First-principles data

At the PBEsol level, the Ta-Cr-Co compound Ta2CrCo in P4/mmm, #123 shows an average DOS within approximately ±0.4 eV of the Fermi level of 0.912 states/eV per atom. At the PBEsol level, the (100) surface of ScCoNiGe2 in I-4m2 (5.7 Å film) shows a mean NN distance of 2.351 Å, a height difference between the highest and lowest nuclei in the film of 4.628 Å and a shortest interatomic contact of 2.196 Å. According to SCAN+rVV10, the SnPb2S2Te(10-10) surface in P-3m1, #164 (film 14.8 angstroms in thickness) has an ionization potential of 5.2 eV. According to PBEsol, a (010)-oriented surface of BaZnO2 (barium zinc oxide) in Pna2_1, #33 (film 3.7 angstroms in thickness) has a surface formation energy of 0.5 J/m2. According to r2SCAN, a (11-20)-oriented surface of Y2PtTe (yttrium platinum telluride) in R-3m, #166 (film 8.2 angstroms in thickness) has an average DOS within approximately ±0.2 eV of the Fermi level of 0.488 states/eV per atom. According to LDA, lead incorporated on the aluminum sublattice in Co-Al compound CoAl2 in P4/mmm, #123 (substitution level 1/16) (remark: doubtful: it includes the strain energy of another functional's geometry) has a substitutional energy of 2.0 eV. At the HSE06 level, a neutral silver-on-aluminum antisite defect (site 1 of 2) in Ag-Al compound Ag2Al in P-62m, #189 (Al-rich environment, 27 atoms per supercell) (remark: doubtful: it includes the strain energy of another functional's geometry) shows an E_form of 0.1 eV. According to optPBE-vdW, RbAgO2 (rubidium silver oxide) in Cmcm, #63 has a bulk modulus B_0 of 30 GPa. According to r2SCAN, a neutral niobium vacancy defect in Nb-Fe compound Nb2Fe in I4/mmm, #139 (27 atoms/cell) has an average DOS within approximately ±0.4 eV of the Fermi level of 0.873 states/eV per atom, a spin polarisation of the electronic states near the Fermi level of -8.04 %, a total spin moment per cell of 9.298 μB and a maximum atom-resolved spin moment of 2.318 μB. According to PBEsol+DMFT, palladium incorporated on the platinum sublattice (next to 4 Cu and 8 Pt) in W-Pt-Cu compound WPt6Cu in P4/mmm, #123 (substitution level 1/24) has a highest long-lived on-site d-electron moment in the paramagnetic (PM) phase of 0.045 μB and an instantaneous d-shell moment (maximum over sites) of 0.740 μB. According to r2SCAN, the (001) surface of RuAl12 in Im-3 (11.2 Å film) has a WF of 4.1 eV. According to HSE06, a neutral mercury-on-indium antisite defect in RbHg2InTe4 (rubidium mercury indium telluride) in I222, #23 (32-atom supercell, referenced to the pure elements) (remark: doubtful: it includes the strain energy of another functional's geometry) has an E_form of 1.8 eV. According to PBEsol, ScGaAl2N4 (scandium gallium aluminum nitride) in Pm, #6 has an effective mass of electrons of 0.28 m0. At the HSE06 level, the Pt-Zn compound Pt7Zn2 in P-31m, #162 shows an enthalpy of formation of -0.4 eV per atom. At the r2SCAN level, a (010)-oriented surface of Pd4Te (palladium telluride) in Fdd2, #43 (film 9.9 angstroms in thickness) (remark: doubtful: it includes the strain energy of another functional's geometry) shows a surface formation energy of 1.1 J/m2. According to rev-vdW-DF2, a neutral germanium vacancy defect (site 7 of 7) in Ge7C in Imm2, #44 (Ge-rich environment, 32 atoms per supercell) (remark: doubtful: it includes the strain energy of another functional's geometry) has an E_form of 0.3 eV.